[harmonic transition-state theory on optB88-vdW//rev-vdW-DF2] the reaction CH2CHCHCH2O* + O* → CH2CHCCH2O* + OH* on Ru(10-11) (remark: the same calculation in rev-vdW-DF2 missed its lab check on barriers): log10 of the forward rate constant in site⁻¹ s⁻¹ at 200 °C and unit coverages = 1.6, log10 of the forward rate constant in site⁻¹ s⁻¹ at 300 °C and unit coverages = 3.7, log10 of the forward rate constant in site⁻¹ s⁻¹ at 400 °C and unit coverages = 5.2, log10 of the reverse reaction rate per site in s⁻¹ at unit coverages and 300 °C = 4.5
[RPBE + transition-state theory with a kT/h prefactor] threefold-coordinated Si atom (O_3≡Si•) near the interface of SiO2 on polar 4H-SiC faces, 4.6 Å into the amorphous SiO2 from interface 1, the Si face, (0001), of 4H-SiC against SiO2, total charge 0, reaction: Si• + HCl → Si-Cl + H (remark: one path at one site in one model; not checked against measurements): log10 of the ZPE-corrected forward rate constant in s⁻¹ at 125 °C = 8.2, log10 of the ZPE-corrected forward rate constant in s⁻¹ at 400 °C = 10.4, log10 of the backward rate constant in s⁻¹, including ZPE correction, at 125 °C = 7.0, log10 of the backward rate constant in s⁻¹, including ZPE correction, at 400 °C = 9.6
[PBE0-D3(BJ)//ωB97X-D3(BJ)] gaseous MoOFCl, name: chlorofluorooxomolybdenum (remark: the singlet is spin-contaminated, so the true gap is probably about twice this): ΔE(triplet → singlet) excluding zero-point energy = 0.29 eV
[transition-state theory on HSE06-D3(BJ)//r²SCAN+rVV10] OH-covered Cu2O(100) (5.6 bridging OH per nm²), a model for native Cu oxide, reaction HfCp2Me2 → Hf(C5H5)2Me* + Me* (with one of the surface's OH pulled off it and onto the Hf in the product's settled form, so that the unit has no bond to the surface; HfCp2Me2 = bis(cyclopentadienyl)dimethylhafnium), surface cell area 1.43 nm², p = 10 Pa (remark: r2SCAN+rVV10 missed its lab check on sticking probabilities; with estimated vibrations): log10 of the rate constant from the adsorbed state in s⁻¹ at 250 °C = 1.9
[B2GP-PLYP-D3(BJ)//ωB97X-D3(BJ)] reaction Si(CF3)F(g) → SiF(g) + CF3(g) (remark: not checked against measurements): 0 K bond dissociation energy = 2.92 eV
[PBEsol ΔSCF on r²SCAN+rVV10 geometries] 2×1-reconstructed Si(100) slab with both atoms of every dimer singly H-terminated, C atom (in C2H6N; bonded to 3 H and N; one of 2 alike) of reacted Sn(NMe2)4 (split into C6H18N3Sn (on Si) and C2H6N (on Si)), areal coverage of 0.85 per square nanometer (remark: not checked against measurements; other products may be lower): C 1s core-level shift (CLS) referenced to C with 3 H and one N as bonded neighbors in the isolated Sn(NMe2)4 molecule = -1.23 eV
[LAK on r²SCAN geometries] amorphous InGaZnO4 with a low mass density of 5.24 g cm⁻³, O atom (bonded to 2 Ga and 1 Zn; 3.30 Å from the defect) at interstitial H (charge -1; as a hydroxyl; nearest metals In at 2.6 Å, Zn at 2.6 Å, Ga at 3.0 Å, Ga at 3.0 Å and Ga at 3.1 Å) (remark: such values missed their lab check; a learned potential made the glass; metals trap two of the electrons, and in HSE06 such forms are almost never as stable as charge +1; the sign means little, as η is near 1): ¹⁷O NMR quadrupolar coupling parameter C_Q = 3.73 MHz
[ωB97M-V//ωB97X-D3(BJ)] the gas-phase dissociation SiMe3(acac)⁺ (in loosely held pieces) → SiMe3 + acac⁺ (rearranged), acac: acetylacetonato (remark: not checked against measurements): D(0 K) = 5.38 eV